DFT results

Task: estimate the mBJ result for a sulfur-for-oxygen substitution (2-fold site) in LuSeO₃Cl (space group #62) (1 in 12).
Answer: calculated widest gap near the Fermi level 4.727 eV and calculated gap between filled and empty levels 4.727 eV

Task: estimate the HSE12 result for Ta₁₅YSe₈ (space group #107).
Answer: density of states within about 0.4 eV of the Fermi level 0.373 states/eV per atom

Task: estimate the PBEsol result for tetragonal perovskite strontium hafnate.
Answer: lattice constant a 5.715 Å and lattice constant c 8.270 Å

Task: estimate the DD-r2SCANH result for a neutral Zr interstitial in SrZrTeO6 (space group P312) (27-atom cell).
Answer: calculated widest gap near the Fermi level 4.602 eV and calculated gap between filled and empty levels 4.602 eV

Task: estimate the HSE06 result for a (1 0 0)-oriented Mo₄W₂Nb surface (space group #69) (6.3 Å film) (remark: doubtful: it includes the strain energy of another functional's geometry).
Answer: surface energy 3.8 J/m2

Q: What does HISS give for the (110) surface of V4Cr5 (space group I4/mmm) (6.1 Å film)?
A: The calculated band gap is 0.0 eV.

Task: estimate the HSE06 result for NaLi7O8 (space group Imm2).
Answer: volume 10 Å³/atom

Task: estimate the PBEsol result for a rhodium-for-silicon substitution in L12 trinickel silicide (1 in 8).
Answer: density of states within about 0.4 eV of the Fermi level 0.944 states/eV per atom

Q: What does HSE06 give for Zn₂Hg₂S₃Se (space group #8)?
A: The calculated smallest direct gap is 1.374 eV.

Task: estimate the PBEsol result for a (0 1 0)-oriented InCaBr₃ surface (space group #63) (13.8 Å film).
Answer: surface energy 0.1 J/m2

Q: What does r2SCAN give for K2TlPO4 (space group I-42m) (remark: doubtful)?
A: The hole mass (harmonic mean over directions) is 4.757 m_e.

Q: What does PBEsol+SOC give for Cu₂PrGe₂ (space group #139)?
A: The net magnetic moment is 0.4 μB/atom.